DFT results

indium gallium oxide (amorphous, 2 In per 1 Ga), O atom (bonded to 3 In and 1 Ga at 1.91 to 2.38 Å), quenched structure 5, no defects by r²SCAN (remark: such values missed their lab check; a learned potential made the glass) → ¹⁷O quadrupole coupling C_Q (eQV_zz/h) -2.22 MHz, EFG asymmetry parameter η 0.72
the aqueous oxidation of the Ge-Ge bond of Ge(OH)2-Ge on an edge of a ten-atom cage cut from germanium and capped with H, as on a (100) face (a cluster model of germanium) by HO2⁻, 3 further explicit waters, etchant at 1 mol/L, multistep oxidation by r2SCAN-D4/SMD//B3LYP-D4 (remark: this method missed its lab check) → Gibbs free energy of association of the separated reactants into the reactant complex at 25 °C -4.3 kJ/mol, free energy of the Ge–O bond-forming transition state TS1 relative to the isolated reactants at 25 °C 29.7 kJ/mol, ΔG of the adduct intermediate with respect to the separate reactants at 25 °C 7.2 kJ/mol, TS2 free energy relative to the sum of the isolated reactants (Ge-O forms as Ge-Ge and O-O break with H transfer, T = 25 °C) 20.4 kJ/mol, Gibbs free energy of the product complex relative to the separated reactants at 25 °C -357.7 kJ/mol
Si_3≡Si• + O near the HfSiO4/Si(001) interface, 0.6 Å inside the Si from interface 2, where its bottom (001) surface meets HfSiO4 by TASK (remark: one site in one model; one charge is only metastable; a lower structure may be missing; the passivant also bonds to other atoms; the defect moves or rebonds away from this site; its rebonding leaves an atom further out short of a bond; the same calculation in HSE06 missed its lab check) → thermodynamic charge-state transition energy (+1/0) from the top of the silicon valence band -0.29 eV
Pbcn-phase HfO2 with Sc substituting 6.25% of the cations, compensated by O vacancies at 1.56% of O sites, in-plane lattice fixed to the polar phase's (111) plane at +3% biaxial strain, most stable orientation of this phase, one Hf30Sc2O63 special quasirandom structure by r²SCAN (remark: not checked against measurements) → energy relative to the polar orthorhombic Pca2_1 film 10.8 meV per formula unit
CHCC on η2-CuAl(001), Al/Cu termination, axes chosen so that b < c < a by rev-vdW-DF2 → net Bader charge of the adsorbate -2.04 e, work-function difference between the surface with and without the adsorbate, one adsorbate per 1.23 nm² 0.25 eV, ω_max of the adsorbate (harmonic) 3049 cm-1
CH3CH(CH3)NCHCH(ads) → CH3CH(CH3)N(ads) + C2H2(ads) on Ni2Al3(10-11) with Al termination by optB88-vdW//rev-vdW-DF2 (remark: not checked against measurements) → reaction energy with each species adsorbed separately -0.60 eV
gaseous YCp2(SiH3)⁺, doublet, rearranged, cation of: bis(cyclopentadienyl)(silyl)yttrium by ωB97X-D3(BJ) → Hirshfeld charge on Y 0.64 e, Hirshfeld spin population ρ_spin(Y) 0.15
pristine Ir(111), O atom (in C5H7CuO2; bonded to C and Cu; one of 2 alike) of the adsorbed product of the step Cu(acac)2 → Cu(acac)* + acac*, areal coverage of 0.98 per square nanometer by PBEsol ΔSCF on r2SCAN+rVV10 geometries (remark: its lab check passed, but had no case like this; the product may have lower forms) → BE(O 1s) relative to the Fermi edge with single-line experimental calibration 531.06 eV